First-principles data

| crystal | symmetry | case | method | remark | isotropic hyperfine parameter a for ²⁷Al [MHz] | b(²⁷Al) = (A∥ − A_iso)/2 [MHz] |
|---|---|---|---|---|---|---|
| α-Al2O3 | R-3c | interstitial Ir, charge -2, spin 1/2, about C1 symmetry, nucleus: Al with 4 O at 1.78 to 1.92 Å and 1 Ir at 2.21 Å, 2.21 Å from the atom with the most spin | DD-PBE0 on HSE06 geometries | a lower, rearranged state exists; the isotropic part lacks core polarization | -17.3 | 0.71 |
| wurtzite AlN | P6_3mc | Cd-on-Al substitution, charge 0, spin 1/2, about C3v symmetry, nucleus: Al with 4 N at 1.89 to 1.92 Å, 7.14 Å from the atom with the most spin | r2SCAN on HSE06 geometries | the isotropic part lacks core polarization | 2.54 | 0.58 |
| monoclinic O2Zr | - | F-on-O substitution next to an Al-on-Zr substitution, charge +1, spin 1/2, on the O site with 3 Zr at a mean 2.09 Å, about C1 symmetry, nucleus: Al with 5 O at 1.85 to 1.98 Å, part of the defect, 2.93 Å from the atom with the most spin | PBEsol on HSE06 geometries | a lower, rearranged state exists; the isotropic part lacks core polarization | -3.18 | 0.42 |
| HfO4Zr | Pc | C-on-O substitution next to an Al-on-Zr substitution, polar orthorhombic phase, Hf and Zr in alternate (001) planes, charge 0, spin 1/2, on the O site with 1 Hf and 2 Zr at a mean 2.11 Å, about C1 symmetry, nucleus: Al with 3 O at 1.77 to 1.85 Å and 1 C at 1.94 Å, part of the defect, 1.94 Å from the atom with the most spin | DFT-HSE06 | the isotropic part lacks core polarization | -50.4 | 1.94 |